According to HSE06 on r2SCAN geometries, an O atom (bonded to 2 In, 1 Ga and 1 Zn; 2.83 Å from the defect) at interstitial H (charge +1; as a hydroxyl; nearest metals Zn at 2.5 Å, In at 2.6 Å, Ga at 2.6 Å, Zn at 2.6 Å and Zn at 2.8 Å) in low-density amorphous InGaZnO4 (4.75 g/cm³) (remark: such values missed their lab check; a learned potential made the glass; includes a lasting rearrangement of the glass) has a quadrupole coupling C_Q of ¹⁷O of 3.34 MHz.